Simulation summary

Formula, System, Theory, Remark, A_iso(⁵⁵Mn) [MHz], Dipolar part T of the ⁵⁵Mn hyperfine interaction (A∥ = a_iso + 2T) [MHz]
hexagonal gallium mononitride, "Ca–Mn complex (Ca_Ga–Mn_Ga), charge -1, spin 2, about Cs symmetry, nucleus: Mn with 4 N at 1.87 to 2.04 Å, part of the defect and with the most spin", r²SCAN on HSE06 geometries, "transition-metal guests' couplings missed their lab check; the orbital term is left out, and may be large", -68.7, 17.9